First-principles data

Q: What does r2SCAN give for FeSbAs (space group Pmn2₁)?
A: The calculated energy gap is 0.00 eV.

Q: What does r2SCAN+rVV10 give for GaTe (space group I4/mcm)?
A: The calculated energy gap is 0.14 eV.
In experiments on GaTe (layered, C2/m), the band gap is 1.8 eV (0 K).

Task: estimate the HSE06 result for Na₂Si₂S₅ (space group Cmcm).
Answer: calculated energy gap 4.50 eV

Q: What does evGW0 give for InAlSe₃ (space group Cm)?
A: The calculated energy gap is 2.29 eV.

Task: estimate the HSE06+D3 result for CaGa₂Te₂S₂ (space group R3̄m).
Answer: calculated energy gap 2.18 eV

Task: estimate the HSE06 result for BaGeAs₈O₁₂F₆ (space group P2/m).
Answer: calculated energy gap 4.87 eV

Q: What does G0W0 with spin-orbit coupling give for TlLaO₃ (space group Pnma)?
A: The calculated energy gap is 2.04 eV.

Task: estimate the HSE06 result for Mg4V6N12Te (space group I-43m).
Answer: calculated energy gap 2.21 eV

Q: What does r2SCAN+rVV10 give for V2O5 (space group P42/mbc)?
A: The calculated energy gap is 1.66 eV.
When V2O5 (phase not stated) is measured, the optical gap is 2.2 eV (undoped).

Task: estimate the DD-r2SCANH with spin-orbit coupling result for Nb₂MoO₈ (space group P2₁).
Answer: calculated energy gap 4.15 eV

Task: estimate the HSE06 result for Si3N4 (space group C2/m).
Answer: calculated energy gap 5.10 eV
As measured, Si3N4 (amorphous) has a band gap of 5.0 eV (stoichiometric).

Task: estimate the HSE06 result for CsSbTe2Se2 (space group P-1).
Answer: calculated energy gap 1.52 eV

Q: What does HSE06 give for V₂Ir₂Ge₉ (space group Imm2)?
A: The calculated energy gap is 0.59 eV.

Q: What does HSE06 give for AgMgGaSe₃ (space group Cm)?
A: The calculated energy gap is 1.30 eV.

Task: estimate the HSE06 result for HfSn6S8 (space group Fm-3m).
Answer: calculated energy gap 0.64 eV

Q: What does r2SCAN0 give for Rb4Re2O9 (space group P1)?
A: The calculated energy gap is 5.06 eV.